Computed values

1. alpha-quartz SiO2 [P3_221], -0.75% isotropic strain within the (11-20) plane: GGA-PBEsol a-axis lattice constant 4.917 Å, cell parameter along the c axis 5.394 Å, density ρ 2.639 g/cc, mean NN distance 1.616 Å, minimum distance from Si to its nearest neighbors 1.616 Å, maximum first-shell bond length around silicon 1.620 Å; vs experiment: SiO2 (low quartz, P3121): a = 4.914, c = 5.406 Å (298 K, synthetic, containing Li and Al in solid solution); unstrained SiO2 (β-quartz (low-temperature form, trigonal), P3121): density 2.65 g/cm³ (293 K)